First-principles data

At the r²SCAN level, an In atom (neighbours O at 2.10, 2.15, 2.21 and 2.58 Å; nearest metal Ga at 2.98 Å; 3.49 Å from the defect) with the most spin in its sphere at an O vacancy holding one H (charge 0; as H on metal; the missing O was bonded to 3 Ga and 1 Zn; nearest metals Ga at 1.7 Å, Ga at 1.9 Å, Ga at 2.5 Å, Zn at 2.7 Å and Ga at 3.6 Å) in amorphous phase of In-Ga-Zn-O with 1:4:1 cation stoichiometry (remark: not checked against measurements; a learned potential made the glass; it may ionize in a larger cell; this method's Ga and In couplings were 30 to 70% too small in two measured radicals; the isotropic part lacks core polarization; this form is never the stable one in HSE06) shows an isotropic ¹¹⁵In hyperfine coupling of 6254 MHz, a principal ¹¹⁵In hyperfine value (smallest in size) of 6188 MHz, a principal ¹¹⁵In hyperfine value (middle in size) of 6195 MHz and a principal ¹¹⁵In hyperfine value (largest in size) of 6378 MHz.